amorphous SiO$_2$ surface with an OH density of 4.1 nm⁻², reaction O-H* + Ru(acac)2(CO)2 → O-Ru(acac)(CO)2* + Hacac (Ru(acac)2(CO)2 = bis(acetylacetonato)dicarbonylruthenium) at a full inhibitor layer of bis(dimethylamino)dimethylsilane (bound by SiMe2(NMe2)2 + H* → SiC4H12N* + C2H7N; 2.1 per nm²), 1.45 nm² slab cell, gas phase at 10 Pa; transition-state theory on ωB97M-V//r²SCAN+rVV10 (remark: not checked against measurements; a structure isn't fully relaxed; from a constrained structure, not a true saddle; one patch of a glass that a learned potential made; the slab has a lower form; the top may be a constrained point on the way into the layer; with estimated vibrations); log10(r$_{net}$ / s⁻¹) per site at 150 °C, competing reactions neglected -18.9; log10(r$_{net}$ / s⁻¹) per site at 250 °C, competing reactions neglected -16.1; log10(r$_{net}$ / s⁻¹) per site at 350 °C, competing reactions neglected -14.1
amorphous Si3N4 with 4.3 NH2 and 4.3 NH per nm², reaction N-H* + Hf(MeCp)2Me(OMe) → N-Hf(MeCp)2(OMe)* + CH4 (Hf(MeCp)2Me(OMe) = methoxo(methyl)bis(methylcyclopentadienyl)hafnium) at a full inhibitor layer of acetic acid (bound by AcOH + NH2* → C2H3O2* + NH3; 4.3 per nm²), 1.16 nm² cell, gas at 10 Pa; transition-state theory on HSE06-D3(BJ)//r²SCAN+rVV10 (remark: not checked against measurements; a spectator ligand has slipped on or left its metal; its edge-sharing tetrahedra may be unusually reactive; one patch of a glass that a learned potential made; the slab has a lower form; with estimated vibrations); log10(r$_{net}$ / s⁻¹) per site at 150 °C, competing reactions neglected -27.4; log10(r$_{net}$ / s⁻¹) per site at 250 °C, competing reactions neglected -23.1; log10(r$_{net}$ / s⁻¹) per site at 350 °C, competing reactions neglected -20.1
bare Ru(0001), reaction [CH3O3S]* + Ru(tmm)(CO)3 → [CH3O3S]Ru(tmm)(CO)2* + CO (Ru(tmm)(CO)3 = tricarbonyl(trimethylenemethane)ruthenium) at a full inhibitor layer of methanesulfonic acid (bound by MeSO3H → CH3SO3* + ½ H2; 5.7 per nm²), 1.57 nm² cell, gas at 10 Pa; transition-state theory on optB88-vdW//r²SCAN+rVV10 (remark: not checked against measurements; a product has no bond to the surface, and might desorb; an unconfirmed saddle; with estimated vibrations); log10(r$_{net}$ / s⁻¹) per site at 150 °C, competing reactions neglected -13.1; log10(r$_{net}$ / s⁻¹) per site at 250 °C, competing reactions neglected -10.8; log10(r$_{net}$ / s⁻¹) per site at 350 °C, competing reactions neglected -9.2
bare W(110) surface, reaction [C5H13O2Si]* + Hf(OtBu)4 → OtBu* + [C5H13O2Si]Hf(OtBu)3* (Hf(OtBu)4 = tetrakis(tert-butoxo)hafnium) at a full inhibitor layer of trimethoxy(propyl)silane (bound by Si(nPr)(OMe)3 → SiC5H13O2* + CH2O* + ½ H2; 2.0 per nm²), 1.48 nm² slab cell, gas phase at 10 Pa; transition-state theory on rev-vdW-DF2//r²SCAN+rVV10 (remark: not checked against measurements; from a constrained structure, not a true saddle; the final products' energy is unknown; with estimated vibrations); log10(r$_{net}$ / s⁻¹) per site at 150 °C, competing reactions neglected -61.0; log10(r$_{net}$ / s⁻¹) per site at 250 °C, competing reactions neglected -50.8; log10(r$_{net}$ / s⁻¹) per site at 350 °C, competing reactions neglected -43.8